Calculated properties

Crystal	Case	Theory	Result
the first intermediate in the aqueous cleavage of the Si-N bond of SiF3-NHSiH3 (a cluster model of silicon nitride) by water (helped by H2PO4⁻)	3 further explicit waters, etchant at 1 mol/L, associative path; at this point: adduct	ωB97M-V/SMD//B3LYP-D4	Wiberg bond index (WBI) for the Si-N bond to the departing group 0.75; net atomic charge of the silicon centre from intrinsic atomic orbitals 1.95 e; intrinsic atomic orbital (IAO) charge of the departing nitrogen -1.18 e; Wiberg index of the Si–O bond just formed 0.62
the first transition state in the aqueous cleavage of the Si-N bond of Si(NH2)F2-NHSiH3 (a cluster model of silicon nitride) by acid hydrolysis with H3O⁺	3 further explicit waters, etchant at 1 mol/L, associative path; at this point: Si-O forms	ωB97M-V/SMD//B3LYP-D4	Wiberg bond index (WBI) for the Si-N bond to the departing group 0.90; net atomic charge of the silicon centre from intrinsic atomic orbitals 2.02 e; intrinsic atomic orbital (IAO) charge of the departing nitrogen -1.20 e
TS2 of aqueous Si-N scission by OH⁻ (silicon nitride modeled as the cluster Si(NHSiH3)3-NH2)	3 further explicit waters, etchant at 1 mol/L, associative path; at this point: H transfer	ωB97M-V/SMD//B3LYP-D4	Wiberg bond index (WBI) for the Si-N bond to the departing group 0.53; net atomic charge of the silicon centre from intrinsic atomic orbitals 1.69 e; intrinsic atomic orbital (IAO) charge of the departing nitrogen -0.90 e
second transition state in the aqueous cleavage of the Si-N bond of Si(NH2)3-N(SiH3)2 (a cluster model of silicon nitride) by NH2OH (by its O)	3 further explicit waters, etchant at 1 mol/L, associative path; at this point: H transfer	ωB97M-V/SMD//B3LYP-D4	Wiberg bond index (WBI) for the Si-N bond to the departing group 0.66; net atomic charge of the silicon centre from intrinsic atomic orbitals 1.71 e; intrinsic atomic orbital (IAO) charge of the departing nitrogen -1.33 e
intermediate INT1 of aqueous-phase Si–N bond scission by OH⁻ in the Si3N4 model cluster Si(NHSiH3)(OH)2-NHSiH3	3 further explicit waters, etchant at 1 mol/L, associative path; at this point: adduct	ωB97M-V/SMD//B3LYP-D4	Wiberg bond index (WBI) for the Si-N bond to the departing group 0.68; net atomic charge of the silicon centre from intrinsic atomic orbitals 1.77 e; intrinsic atomic orbital (IAO) charge of the departing nitrogen -1.17 e
the first intermediate in the aqueous cleavage of the Si-N bond of Si(NHSiH3)(OSiH3)(OH)-NHSiH3 (a cluster model of silicon oxynitride) by HF2⁻	3 further explicit waters, etchant at 1 mol/L, associative path; at this point: adduct	ωB97M-V/SMD//B3LYP-D4	Wiberg bond index (WBI) for the Si-N bond to the departing group 0.75; net atomic charge of the silicon centre from intrinsic atomic orbitals 1.81 e; intrinsic atomic orbital (IAO) charge of the departing nitrogen -1.18 e; Wiberg index of the Si–F bond just formed 0.43
the fourth transition state in the aqueous cleavage of the Si-N bond of SiF3-NHSi(OH)3 (a cluster model of silicon nitride) by OH⁻	3 further explicit waters, etchant at 1 mol/L, associative path; at this point: Si-N breaks	ωB97M-V/SMD//B3LYP-D4	Wiberg bond index (WBI) for the Si-N bond to the departing group 0.10; net atomic charge of the silicon centre from intrinsic atomic orbitals 1.97 e; intrinsic atomic orbital (IAO) charge of the departing nitrogen -1.03 e
the intermediate in the aqueous cleavage of the Si-N bond of Si(NHSiH3)3-NH2 (a cluster model of silicon nitride) by F⁻ with NH4⁺	3 further explicit waters, etchant at 1 mol/L, its parts already together, associative path; at this point: adduct	ωB97M-V/SMD//B3LYP-D4	Wiberg bond index (WBI) for the Si-N bond to the departing group 0.45; net atomic charge of the silicon centre from intrinsic atomic orbitals 1.74 e; intrinsic atomic orbital (IAO) charge of the departing nitrogen -0.77 e; Wiberg index of the Si–F bond just formed 0.42
third transition state in the aqueous cleavage of the Si-N bond of Si(NH2)3-NHSi(OH)3 (a cluster model of silicon nitride) by F⁻	3 further explicit waters, etchant at 1 mol/L, associative path; at this point: H transfer	ωB97M-V/SMD//B3LYP-D4	Wiberg bond index (WBI) for the Si-N bond to the departing group 0.60; net atomic charge of the silicon centre from intrinsic atomic orbitals 1.77 e; intrinsic atomic orbital (IAO) charge of the departing nitrogen -1.07 e
the third intermediate in the aqueous cleavage of the Si-N bond of Si(CH3)(NH2)2-NHSiH3 (a cluster model of SiCN) by HF	3 further explicit waters, etchant at 1 mol/L, associative path; at this point: adduct	ωB97M-V/SMD//B3LYP-D4	Wiberg bond index (WBI) for the Si-N bond to the departing group 0.77; net atomic charge of the silicon centre from intrinsic atomic orbitals 1.68 e; intrinsic atomic orbital (IAO) charge of the departing nitrogen -1.18 e; Wiberg index of the Si–O bond just formed 0.76
first transition state in the aqueous cleavage of the Si-N bond of SiH3-NHSiH3 (a cluster model of hydrogen-rich nitride or polysilazane) by HF	3 further explicit waters, etchant at 1 mol/L, associative path; at this point: Si-F forms	ωB97M-V/SMD//B3LYP-D4	Wiberg bond index (WBI) for the Si-N bond to the departing group 0.64; net atomic charge of the silicon centre from intrinsic atomic orbitals 0.93 e; intrinsic atomic orbital (IAO) charge of the departing nitrogen -0.95 e; Wiberg bond order (WBO) of the forming silicon–fluorine bond 0.11
second transition state in the aqueous cleavage of the Si-N bond of Si(NHSiH3)3-NH2 (a cluster model of silicon nitride) by HF with HCl	3 further explicit waters, etchant at 1 mol/L, its parts already together, associative path; at this point: H transfer	ωB97M-V/SMD//B3LYP-D4	Wiberg bond index (WBI) for the Si-N bond to the departing group 0.45; net atomic charge of the silicon centre from intrinsic atomic orbitals 1.75 e; intrinsic atomic orbital (IAO) charge of the departing nitrogen -0.77 e
second saddle point on the pathway for aqueous-phase Si–N cleavage by H3PO4 in a Si(NH2)F2–NH2 cluster representing silicon nitride	3 further explicit waters, etchant at 1 mol/L, associative path; at this point: H transfer	ωB97M-V/SMD//B3LYP-D4	Wiberg bond index (WBI) for the Si-N bond to the departing group 0.90; net atomic charge of the silicon centre from intrinsic atomic orbitals 1.92 e; intrinsic atomic orbital (IAO) charge of the departing nitrogen -1.04 e
fourth transition state in the aqueous cleavage of the Si-N bond of SiF3-NH2 (a cluster model of silicon nitride) by F⁻	3 further explicit waters, etchant at 1 mol/L, associative path; at this point: Si-N breaks	ωB97M-V/SMD//B3LYP-D4	Wiberg bond index (WBI) for the Si-N bond to the departing group 0.06; net atomic charge of the silicon centre from intrinsic atomic orbitals 2.03 e; intrinsic atomic orbital (IAO) charge of the departing nitrogen -0.87 e
first intermediate in the aqueous cleavage of the Si-N bond of Si(OH)2-NH in the ring Si(OH)2NH(SiH2NH)3 (a cluster model of silicon nitride) by water (helped by H3PO4)	3 further explicit waters, etchant at 1 mol/L, associative path; at this point: adduct	ωB97M-V/SMD//B3LYP-D4	Wiberg bond index (WBI) for the Si-N bond to the departing group 0.43; net atomic charge of the silicon centre from intrinsic atomic orbitals 1.82 e; intrinsic atomic orbital (IAO) charge of the departing nitrogen -0.94 e
fourth intermediate in the aqueous cleavage of the Si-N bond of SiF2-NH in the ring SiF2NH(SiH2NH)2 (a cluster model of silicon nitride) by acid hydrolysis with H3O⁺	3 further explicit waters, etchant at 1 mol/L, associative path; at this point: adduct	ωB97M-V/SMD//B3LYP-D4	Wiberg bond index (WBI) for the Si-N bond to the departing group 0.71; net atomic charge of the silicon centre from intrinsic atomic orbitals 1.92 e; intrinsic atomic orbital (IAO) charge of the departing nitrogen -1.18 e; Wiberg index of the Si–O bond just formed 0.72
first intermediate in the aqueous cleavage of the Si-N bond of Si(NH2)2F-NHSiH3 (a cluster model of silicon nitride) by acid hydrolysis with H3O⁺	2 further explicit waters, etchant at 1 mol/L, associative path; at this point: adduct	ωB97M-V/SMD//B3LYP-D4	Wiberg bond index (WBI) for the Si-N bond to the departing group 0.80; net atomic charge of the silicon centre from intrinsic atomic orbitals 1.83 e; intrinsic atomic orbital (IAO) charge of the departing nitrogen -1.19 e; Wiberg index of the Si–O bond just formed 0.41
second intermediate in the aqueous cleavage of the Si-N bond of Si(NH2)(OH)2-NH2 (a cluster model of silicon nitride) by F⁻	3 further explicit waters, etchant at 1 mol/L, associative path; at this point: adduct	ωB97M-V/SMD//B3LYP-D4	Wiberg bond index (WBI) for the Si-N bond to the departing group 0.39; net atomic charge of the silicon centre from intrinsic atomic orbitals 1.85 e; intrinsic atomic orbital (IAO) charge of the departing nitrogen -0.77 e; Wiberg index of the Si–F bond just formed 0.48
intermediate in the aqueous cleavage of the Si-N bond of Si(NH2)2(OH)-N(SiH3)2 (a cluster model of silicon nitride) by F⁻	3 further explicit waters, etchant at 1 mol/L, associative path; at this point: adduct	ωB97M-V/SMD//B3LYP-D4	Wiberg bond index (WBI) for the Si-N bond to the departing group 0.66; net atomic charge of the silicon centre from intrinsic atomic orbitals 1.78 e; intrinsic atomic orbital (IAO) charge of the departing nitrogen -1.32 e; Wiberg index of the Si–F bond just formed 0.39
second transition state in the aqueous cleavage of the Si-N bond of Si(CH3)(OH)2-NHSiH3 (a cluster model of SiCN) by acid hydrolysis with H3O⁺	3 further explicit waters, etchant at 1 mol/L, associative path; at this point: Si-N breaks and H transfer	ωB97M-V/SMD//B3LYP-D4	Wiberg bond index (WBI) for the Si-N bond to the departing group 0.35; net atomic charge of the silicon centre from intrinsic atomic orbitals 1.76 e; intrinsic atomic orbital (IAO) charge of the departing nitrogen -0.94 e
TS3 of the aqueous Si(NH2)2F-NHSiH3 + HF2⁻ reaction (Si–N cleavage, cluster model of SiN_x)	2 further explicit waters, etchant at 1 mol/L, associative path; at this point: Si-F forms	ωB97M-V/SMD//B3LYP-D4	Wiberg bond index (WBI) for the Si-N bond to the departing group 0.67; net atomic charge of the silicon centre from intrinsic atomic orbitals 1.86 e; intrinsic atomic orbital (IAO) charge of the departing nitrogen -1.21 e; Wiberg bond order (WBO) of the forming silicon–fluorine bond 0.17
second activated complex formed as water breaks the Si–N bond of Si(OH)3-NHCH3 (a cluster mimicking SiCN) in an aqueous medium	3 further explicit waters, in pure water, associative path; at this point: 2 H transfers	ωB97M-V/SMD//B3LYP-D4	Wiberg bond index (WBI) for the Si-N bond to the departing group 0.43; net atomic charge of the silicon centre from intrinsic atomic orbitals 1.85 e; intrinsic atomic orbital (IAO) charge of the departing nitrogen -0.62 e
third transition state in the aqueous cleavage of the Si-N bond of Si(NH2)3-N(SiH3)2 (a cluster model of silicon nitride) by HF2⁻ with NH4⁺	3 further explicit waters, etchant at 1 mol/L, its parts already together, associative path; at this point: Si-F forms	ωB97M-V/SMD//B3LYP-D4	Wiberg bond index (WBI) for the Si-N bond to the departing group 0.66; net atomic charge of the silicon centre from intrinsic atomic orbitals 1.76 e; intrinsic atomic orbital (IAO) charge of the departing nitrogen -1.33 e; Wiberg bond order (WBO) of the forming silicon–fluorine bond 0.14
TS2 of aqueous Si-N scission by NH2O⁻ (silicon nitride modeled as the cluster Si(OH)3-N(SiH3)2)	3 further explicit waters, etchant at 1 mol/L, associative path; at this point: Si-N breaks	ωB97M-V/SMD//B3LYP-D4	Wiberg bond index (WBI) for the Si-N bond to the departing group 0.25; net atomic charge of the silicon centre from intrinsic atomic orbitals 1.86 e; intrinsic atomic orbital (IAO) charge of the departing nitrogen -1.35 e
second intermediate (IM2) in Si-N bond cleavage by HCl(aq) in silicon nitride modeled as the cluster SiF3-NHSiH3	3 further explicit waters, etchant at 1 mol/L, its parts already together, associative path; at this point: adduct	ωB97M-V/SMD//B3LYP-D4	Wiberg bond index (WBI) for the Si-N bond to the departing group 0.46; net atomic charge of the silicon centre from intrinsic atomic orbitals 2.02 e; intrinsic atomic orbital (IAO) charge of the departing nitrogen -0.95 e; Wiberg index of the Si–O bond just formed 0.68
the intermediate in the aqueous cleavage of the Si-N bond of Si(OH)2-NH in the ring Si(OH)2NH(SiH2NH)2 (a cluster model of silicon nitride) by HF2⁻	3 further explicit waters, etchant at 1 mol/L, associative path; at this point: adduct	ωB97M-V/SMD//B3LYP-D4	Wiberg bond index (WBI) for the Si-N bond to the departing group 0.42; net atomic charge of the silicon centre from intrinsic atomic orbitals 1.85 e; intrinsic atomic orbital (IAO) charge of the departing nitrogen -0.95 e; Wiberg index of the Si–F bond just formed 0.50
intermediate in the aqueous cleavage of the Si-N bond of Si(NHSiH3)3-NH2 (a cluster model of silicon nitride) by HF with acetic acid	3 further explicit waters, etchant at 1 mol/L, its parts already together, associative path; at this point: adduct	ωB97M-V/SMD//B3LYP-D4	Wiberg bond index (WBI) for the Si-N bond to the departing group 0.46; net atomic charge of the silicon centre from intrinsic atomic orbitals 1.74 e; intrinsic atomic orbital (IAO) charge of the departing nitrogen -0.77 e; Wiberg index of the Si–F bond just formed 0.43
second intermediate in the aqueous cleavage of the Si-N bond of Si(NH2)2F-NHSiH3 (a cluster model of silicon nitride) by acetic acid	3 further explicit waters, etchant at 1 mol/L, associative path; at this point: adduct	ωB97M-V/SMD//B3LYP-D4	Wiberg bond index (WBI) for the Si-N bond to the departing group 0.77; net atomic charge of the silicon centre from intrinsic atomic orbitals 1.80 e; intrinsic atomic orbital (IAO) charge of the departing nitrogen -1.18 e; Wiberg index of the Si–O bond just formed 0.66
the second transition state in the aqueous cleavage of the Si-N bond of Si(NH2)2F-NHSiH3 (a cluster model of silicon nitride) by HF with acetic acid	3 further explicit waters, etchant at 1 mol/L, its parts already together, associative path; at this point: H transfer	ωB97M-V/SMD//B3LYP-D4	Wiberg bond index (WBI) for the Si-N bond to the departing group 0.79; net atomic charge of the silicon centre from intrinsic atomic orbitals 1.88 e; intrinsic atomic orbital (IAO) charge of the departing nitrogen -1.19 e
Si(NHSiH3)2(NH2)-NHSiH3 (silicon nitride cluster model) + H2O at the first intermediate of H3PO4-assisted Si-N cleavage in aqueous solution	3 further explicit waters, etchant at 1 mol/L, associative path; at this point: adduct	ωB97M-V/SMD//B3LYP-D4	Wiberg bond index (WBI) for the Si-N bond to the departing group 0.69; net atomic charge of the silicon centre from intrinsic atomic orbitals 1.71 e; intrinsic atomic orbital (IAO) charge of the departing nitrogen -1.15 e; Wiberg index of the Si–O bond just formed 0.43
TS2 of aqueous Si-N scission by HF2⁻ (silicon nitride modeled as the cluster Si(NHSiH3)(NH2)2-NHSiH3)	3 further explicit waters, etchant at 1 mol/L, associative path; at this point: 2 H transfers	ωB97M-V/SMD//B3LYP-D4	Wiberg bond index (WBI) for the Si-N bond to the departing group 0.54; net atomic charge of the silicon centre from intrinsic atomic orbitals 1.76 e; intrinsic atomic orbital (IAO) charge of the departing nitrogen -1.00 e
first transition state in the aqueous cleavage of the Si-N bond of Si(NH2)3-N(SiH3)2 (a cluster model of silicon nitride) by water	3 further explicit waters, in pure water, associative path; at this point: Si-O forms	ωB97M-V/SMD//B3LYP-D4	Wiberg bond index (WBI) for the Si-N bond to the departing group 0.72; net atomic charge of the silicon centre from intrinsic atomic orbitals 1.73 e; intrinsic atomic orbital (IAO) charge of the departing nitrogen -1.32 e; Wiberg bond order (WBO) of the forming silicon–oxygen bond 0.13